r2SCAN+rVV10 run on Al2O3 in the amorphous state, reaction Al-O + HBr → Al-Br + H-O of one molecule with one Al-O bond, at the top of the reaction barrier for one typical 1.74 Å bond, first shell of the attacked Al: 4 O, of the leaving O: 3 Al at 114° and 116° to the bond (remark: a learned potential made the glass; other bonds change too; the highest of 2 saddles; the attacked bond doesn't fully break; a higher saddle may lie on the way; the search may have missed a lower form) finished: Bader charge on the attacked Al atom = 2.48 e, partial charge (Bader) on the leaving O = -1.66 e, net Bader charge on the reacting molecule's Br = -0.46 e, partial charge (Bader) on the transferred H = 0.33 e